Simulation summary

single tungsten atom on free-standing graphene with a four-atom vacancy centred on one C with its three neighbours, its 6 edge atoms each bonded to one H / r2SCAN+rVV10 (remark: not checked against measurements; a trap on the path costs more to leave; leaving the opening costs more) / barrier to cross the sheet from its landing position 0.68 eV
In-Ga-Zn oxide (amorphous, 4:1:1 metal atomic ratio), O atom (bonded to 3 In and 1 Ga; 3.58 Å from the defect) at an O vacancy (charge 0; the missing O was bonded to 4 In; nearest metals In at 1.6 Å, In at 2.0 Å, In at 2.2 Å, In at 2.6 Å and Ga at 3.7 Å) / DFT (r2SCAN) (remark: not checked against measurements; a learned potential made the glass; it may ionize in a larger cell; with the core hole its sign may differ) / O 1s XPS binding energy shift (initial-state approximation) referenced to the mean of all O sites in the defect-free film -0.06 eV / O 1s BE shift (initial state only, same atom, defective minus pristine) 0.06 eV
gas-phase dissociation MoCl(NCMe)2 → MoCl(NCMe) + MeCN, NCMe: acetonitrile / r2SCAN-D4//ωB97X-D3(BJ) (remark: not checked against measurements; a ground state's spin is unsure) / BDE at 0 K 0.34 eV
wurtzite GaN with Lu on 8.33% of the cation sites, (0001) film at -2% biaxial strain, one quasi-random Ga44Lu4N48 cell, single domain / r2SCAN+rVV10 (remark: not checked against measurements) / piezoelectric coefficient e33 0.67 C/m² / piezoelectric coefficient e31 -0.62 C/m² / piezoelectric coefficient e15 -0.42 C/m² / effective piezoelectric stress coefficient e31,f of a clamped film -0.83 C/m²
Y4Co3Ga16 (P4/mmm), r2SCAN structure / hybrid DFT (HSE06) / areal ballistic conductance for transport normal to the (001) plane 0.0926 ×10¹⁵ S/m² / areal ballistic conductance for transport normal to the (100) plane 0.228 ×10¹⁵ S/m² / areal ballistic conductance for transport normal to the (110) plane 0.223 ×10¹⁵ S/m² / areal ballistic conductance for transport normal to the (101) plane 0.209 ×10¹⁵ S/m² / areal ballistic conductance for transport normal to the (111) plane 0.211 ×10¹⁵ S/m²
fluorinated bixbyite In2O3(111) with 3.4 F/nm², reaction In* + 3 F* + 3 SiBr4(g) → In vacancy + InBr3(g) + 3 SiFBr3(g) at a top In atom (originally bonded to 3 O and 3 F), 1.78 nm^2 surface supercell / RPBE//r2SCAN+rVV10 (remark: r2SCAN+rVV10 missed its lab check on which materials etch) / overall reaction energy per atom removed 0.19 eV
otherwise H-covered Si(001)-2×1, with one C atom as the first atom's partner in its dimer, reaction Cl* + H* → HCl(g) (recombinative desorption) at neighbouring atoms of two dimers in one row (Si-Cl and Si-H), 2.36 nm² cell / HSE06-D3(BJ)//r2SCAN+rVV10 with a CCSD(T) cluster correction (remark: r2SCAN+rVV10 missed its lab check on barriers; a state with two lone dangling bonds may have a lower, spin-polarized form; the saddle may be that of another motion) / Ea 3.29 eV / reverse barrier height with respect to the products in their adsorbed state 0.07 eV
acetylacetone (enol) adsorbed on bare Ru(0001), coverage 0.99 per nm², intact / r2SCAN+rVV10 / surface deformation energy 0.29 eV / distortion energy of the adsorbate, E_dist,ads 1.40 eV / ΔE_int of the deformed adsorbate and slab -3.83 eV / non-local dispersion part of the adsorption energy -0.82 eV
monoclinic (P21/c) Hf0.5Zr0.5O2 with Si on 6.25% of the cation sites, clamped to the polar phase's (001) plane at -3% biaxial strain, in its own lowest orientation, one quasi-random Hf15Zr15Si2O64 cell / r2SCAN+rVV10 (remark: not checked against measurements; the monoclinic phase is strongly distorted) / smallest pseudocubic lattice constant 4.872 Å / bpc (apc ≤ bpc ≤ cpc) 5.135 Å / long-axis lattice parameter of the pseudocubic cell 5.440 Å
TiN(111) slab with F adatoms filling all the positions that would continue the N sublattice, MoF6 adsorbed, in-plane cell area 0.93 nm², pressure of the gas 10 Pa / transition-state theory on optB88-vdW//r2SCAN+rVV10 (remark: not checked against measurements; includes a rearrangement of the surface) / log10 of the equilibrium fractional coverage by the intact molecule at 250 °C, ignoring reactions 0.0
amorphous TiO2 surface with an OH density of 4.1 nm⁻², reaction O-H* + TiCl4 → O-TiCl3* + HCl at a full inhibitor layer of butanethiol (bound by BuSH + OH* → C4H9S* + H2O; 2.7 per nm²), simulation cell cross-section 1.46 nm² / optB88-vdW//r2SCAN+rVV10 (remark: not checked against measurements; an unconfirmed saddle; one patch of a glass that a learned potential made) / TS energy relative to separated reactants -0.68 eV / activation energy from the adsorbed state 0.82 eV / shift of the transition-state energy by the inhibitor, inhibited less uninhibited surface, each at its best site 0.31 eV
one Cu atom on suspended single-layer 1H-MoSe2 with two adjacent Se2 double vacancies, each an empty column, relaxed adsorption geometry / r2SCAN+rVV10 / net atomic charge of Cu from Bader analysis 0.11 e / Cu magnetic moment (Hirshfeld) 0.00 μB / total spin magnetic moment 1 μB / d_min(Cu–Se) 2.40 Å / d_min(Cu–Mo) 2.50 Å
amorphous SiO2 surface with an OH density of 4.1 nm⁻², reaction O-[C5H13O2Si]* + Hf(MeCp)2Me(OMe) → O-Hf(MeCp)2(OMe)* + [C5H13O2Si]Me (Hf(MeCp)2Me(OMe) = methoxo(methyl)bis(methylcyclopentadienyl)hafnium) at a full inhibitor layer of trimethoxy(propyl)silane (bound by Si(nPr)(OMe)3 + H* → SiC5H13O2* + CH4O; 2.8 per nm²), less one molecule per cell,, simulation cell cross-section 1.45 nm² / ωB97M-V//r2SCAN+rVV10 (remark: not checked against measurements; a spectator ligand has slipped on or left its metal; one patch of a glass that a learned potential made; the slab has a lower form) / reaction energy from the separated reactants to the adsorbed products 0.14 eV
first intermediate in the aqueous cleavage of the Sn-O bond of Sn(CH3)(OH)2-OSn(OH)2CH3 (a cluster model of a tin-oxo resist) by HF2⁻, 3 further explicit waters, etchant at 1 mol/L, a path on which the metal first binds the new group; at this point: with the bond whole and a new group other than water on the metal / ωB97M-V/SMD//B3LYP-D4 / Wiberg bond index (WBI) for the Sn-O bond to the departing group 0.67 / IAO charge on the central Sn atom 1.87 e / intrinsic atomic orbital (IAO) charge of the departing oxygen -1.01 e / Sn-F Wiberg bond order (new bond) 0.38
aqueous cleavage of the Si-N bond of Si(SiH3)(NH2)2-NHSiH3 (a cluster model of silicon-rich nitride) by acid hydrolysis with H3O⁺, 3 additional explicit water molecules, 1 M etchant, associative mechanism / PBE0-D3(BJ)/SMD//B3LYP-D4 (remark: this method missed its lab check; no saddle was found, so a constrained structure stands in for it) / relative Gibbs energy of TS4 (Si-N bond breaking, 25 °C, separated reactants set to zero) -32.0 kJ/mol
alpha-quartz GeO2 (P3121), Ru on Ge's site / hybrid DFT (HSE06) / emission FWHM at 300 K for electron capture in charge state +1 0.74 eV
gas-phase dissociation HfCl3(NMe2)⁺ → HfCl2(NMe2)⁺ + Cl / ωB97M-V//ωB97X-D3(BJ) (remark: not checked against measurements) / dissociation energy at 0 K 3.57 eV
hydrogenated amorphous silicon carbonitride (SiCN:H) with 39% H (modelled as Si36N22C28H54), reaction Si-CH3 + H2 → Si-H + CH4 of one molecule with one Si-CH3 bond, at one 1.85 Å bond picked for a low product, with the attacked Si bonded to 2 N and 2 C, and the leaving C to 3 H and 1 Si at angles of 108°, 110° and 114° to the bond, before the molecule comes / r2SCAN+rVV10 (remark: the glass is a bond-switching model) / Bader charge on Si at the site of attack 2.96 e / partial charge (Bader) on the leaving C -0.75 e
gaseous Mo(NtBu)2F2, name: bis(tert-butylimido)difluoromolybdenum / ωB97M-V//ωB97X-D3(BJ) / Mo 4d contribution to the orbital occupied by the extra electron at the optimized anion geometry 64 % / F 2p contribution to the orbital occupied by the extra electron at the optimized anion geometry 12 % / Mo 5s contribution to the orbital occupied by the extra electron at the optimized anion geometry 8 % / N 2p contribution to the orbital occupied by the extra electron at the optimized anion geometry 7 % / contribution from outside the free atoms' occupied shells to the extra electron's orbital in the optimised anion 5 % / √⟨r²⟩ of the excess-electron orbital at the anion's equilibrium structure 1.5 Å
oxidative addition Co(CH2CHCH2)(CO)2(g) + SiH4(g) → CoH(CH2CHCH2)(SiH3)(CO)2(g) / transition-state theory with Eckart tunneling on PW6B95-D3(BJ)//ωB97X-D3(BJ) (remark: the same calculation in ωB97M-V missed its lab check on rates; part of the path wasn't followed, so the barrier may be higher; overstated, as the saddle lies below the reactants; may be far slower at low pressure) / log₁₀[k∞(100 °C)/(cm³ molec⁻¹ s⁻¹)] -14.5 / log₁₀[k∞(200 °C)/(cm³ molec⁻¹ s⁻¹)] -14.3 / log₁₀[k∞(300 °C)/(cm³ molec⁻¹ s⁻¹)] -14.2 / log₁₀[k∞(400 °C)/(cm³ molec⁻¹ s⁻¹)] -14.0
amorphous GaZnO_x (Ga/Zn = 2/1), O atom (bonded to 1 Ga and 2 Zn at 1.79 to 1.89 Å), sample 1, generated by quenching, no defect introduced / LAK on r2SCAN geometries (remark: such values missed their lab check; a learned potential made the glass) / C_Q(¹⁷O) 4.57 MHz
regular carbon-carbon bond close to the polar-face 4H-SiC/SiO2 interface in model 4, 1.1 Å into the 4H-SiC from interface 1, the Si face, (0001), of 4H-SiC against SiO2, at a site bonded to 1 C + 3 Si / TASK (remark: one site in one model; one charge is only metastable; the defect moves or rebonds away from this site; the same calculation in HSE06 missed its lab check) / +2/0 trap level above the valence band edge of 4H-SiC -0.44 eV / +1/0 trap level above the valence band edge of 4H-SiC -1.63 eV
single Ta atom on freestanding 1H-WSe2 monolayer with two adjacent Se vacancies in the top Se layer / HSE06+rVV10 on r2SCAN+rVV10 geometries (remark: not checked against measurements; from below, a trap on the path costs more to leave; assumes that the spin changes freely) / top-to-bottom penetration barrier (Eb) from the as-landed adsorbed state 5.00 eV / activation energy for passing through the sheet from below, starting from the landing site 0.13 eV
hafnon (hafnium orthosilicate), Mo incorporated on the Hf sublattice (Mo(Hf)) / G₀W₀@r2SCAN + r2SCAN relaxation energies (remark: less sure for a partly filled d or f shell; the host's gap may be too narrow; not converged with the cell's size; not checked against measurements) / (+1/+2) thermodynamic transition level above the valence band edge 2.08 eV